DFT results

At the HISS level, Ni2Se3(10-11) surface [R-3c, no. 167] (7.5-Å-thick slab) (remark: doubtful: it includes the strain energy of another functional's geometry) shows a surface energy per unit area of 0.6 J m-2.
At the SevenNet-0 (machine-learned potential) level, PtPdCaGe2(100) surface [I-4m2, no. 119] (6.4-Å-thick slab) shows a surface energy per unit area of 0.7 J m-2.
According to GGA-PBEsol, ordered Ta0.2Nb0.8Mn(101) surface [P4/mmm, no. 123] (11.9-Å-thick slab) has a surface energy per unit area of 3.5 J m-2.
At the WC level, AlIn2N3(10-10) surface [P-3m1, no. 164] (13.6-Å-thick slab) (remark: doubtful: it includes the strain energy of another functional's geometry) shows a surface energy per unit area of 2.1 J m-2.
At the HISS level, the (11-20) surface of Be2HgZnTe4 [P3m1] (4.2 Å film) (remark: doubtful: it includes the strain energy of another functional's geometry) shows a surface energy per unit area of 0.2 J m-2.
At the MACE-MPA-0+D3(BJ) (machine-learned potential) level, the (010) surface of TiGeN2O [Cc] (12.0 Å film) shows a surface energy per unit area of 1.4 J m-2.
According to r²SCAN, CuPd2(001) surface [I4/mmm, no. 139] (11.0-Å-thick slab) has a surface energy per unit area of 1.7 J m-2.
According to GGA-PBEsol, Ag2Pd5Zr(100) surface [I4/mmm, no. 139] (8.1-Å-thick slab) has a surface energy per unit area of 1.8 J m-2.
According to rev-vdW-DF2, the (100) surface of Ta6Nb5 [C2/m] (17.6 Å film) (remark: doubtful: it includes the strain energy of another functional's geometry) has a surface energy per unit area of 2.8 J m-2.
At the SevenNet-l3i5 (machine-learned potential) level, FeMn2Hf3(110) surface [P4/mmm, no. 123] (8.8-Å-thick slab) shows a surface energy per unit area of 1.7 J m-2.
According to HSEsol, Pd3Sc2Y(110) surface [P4/mmm, no. 123] (9.4-Å-thick slab) (remark: doubtful: it includes the strain energy of another functional's geometry) has a surface energy per unit area of 1.2 J m-2.
At the PET-OMat-S (machine-learned potential) level, the (110) surface of FeNiZn2 [P4/mmm] (5.5 Å film) shows a surface energy per unit area of 1.6 J m-2.
At the r²SCAN level, In3Ir(010) surface [Pnma, no. 62] (4.2-Å-thick slab) (remark: doubtful: it includes the strain energy of another functional's geometry) shows a surface energy per unit area of 1.0 J m-2.
According to r²SCAN+rVV10, NbScSi(100) surface [P4/nmm, no. 129] (9.6-Å-thick slab) (remark: doubtful: it includes the strain energy of another functional's geometry) has a surface energy per unit area of 2.2 J m-2.
According to r²SCAN, AlCu3(11-20) surface [P3m1, no. 156] (4.0-Å-thick slab) has a surface energy per unit area of 1.6 J m-2.
At the MACE-MPA-0 (machine-learned potential) level, Pd4ZrCa3(110) surface [P4/mmm, no. 123] (12.0-Å-thick slab) shows a surface energy per unit area of 0.8 J m-2.
At the r²SCAN+rVV10 level, CuNi3Ti2(11-20) surface [P-3m1, no. 164] (8.3-Å-thick slab) shows a surface energy per unit area of 2.2 J m-2.
At the GGA-PBEsol level, Ir5V(100) surface [Cmmm, no. 65] (7.6-Å-thick slab) shows a surface energy per unit area of 3.5 J m-2.
At the HSE06 level, Si4C3Ge(110) surface [Pmc2_1, no. 26] (8.6-Å-thick slab) shows a surface energy per unit area of 1.6 J m-2.
At the GGA-PBEsol level, Hf2C(11-20) surface [R-3m, no. 166] (4.9-Å-thick slab) shows a surface energy per unit area of 2.9 J m-2.
According to HSE06, AgIrMoW(010) surface [Pmm2, no. 25] (15.7-Å-thick slab) (remark: doubtful: it includes the strain energy of another functional's geometry) has a surface energy per unit area of 2.2 J m-2.
According to AM05, Ga4Ag5(110) surface [I4/mmm, no. 139] (14.0-Å-thick slab) (remark: doubtful: it includes the strain energy of another functional's geometry) has a surface energy per unit area of 0.6 J m-2.
According to HSE06, AlGa2La4(10-11) surface [R-3m, no. 166] (13.3-Å-thick slab) (remark: doubtful: it includes the strain energy of another functional's geometry) has a surface energy per unit area of 0.8 J m-2.
According to GGA-PBEsol, NiTaSi(11-20) surface [R-3m, no. 166] (7.7-Å-thick slab) has a surface energy per unit area of 2.3 J m-2.
At the PET-OMat-S (machine-learned potential) level, CrB-type NbB(100) surface (9.8-Å-thick slab) shows a surface energy per unit area of 3.4 J m-2.
At the GGA-PBEsol level, CoTa5(010) surface [Cmmm, no. 65] (6.6-Å-thick slab) shows a surface energy per unit area of 2.8 J m-2.
According to r²SCAN, Mo4W2Nb(100) surface [Fmmm, no. 69] (4.7-Å-thick slab) has a surface energy per unit area of 3.5 J m-2.
According to HSE06, the (100) surface of CrRh2Co [I4/mmm] (5.6 Å film) (remark: doubtful: it includes the strain energy of another functional's geometry) has a surface energy per unit area of 2.1 J m-2.
According to GGA-PBEsol, the (311) surface plane of auricupride (Cu3Au) (4.5-Å-thick slab) has a surface energy per unit area of 1.7 J m-2.
According to BEEF-vdW, SnVO4(100) surface [I4_1md, no. 109] (9.8-Å-thick slab) (remark: doubtful: it includes the strain energy of another functional's geometry) has a surface energy per unit area of 0.5 J m-2.
At the HSE06 level, ordered Sr0.5Ca0.5Si2(100) surface [I-4m2, no. 119] (10.8-Å-thick slab) (remark: doubtful: it includes the strain energy of another functional's geometry) shows a surface energy per unit area of 0.8 J m-2.
At the optPBE-vdW level, NiTa8(110) surface [I4/mmm, no. 139] (13.5-Å-thick slab) (remark: doubtful: it includes the strain energy of another functional's geometry) shows a surface energy per unit area of 2.6 J m-2.